Simulation summary

Ba3LuV4O12 [R-3m] by r2SCAN => largest spin moment on one atom 1.600 μB
cubic perovskite KNiF3, ε = +2.4% along [110], all other strain components zero by mBJ => largest spin moment on one atom 1.858 μB [experimental value: unstrained KNiF3 (perovskite, Pm-3m): ordered moment = 2.2 μB (for Ni)]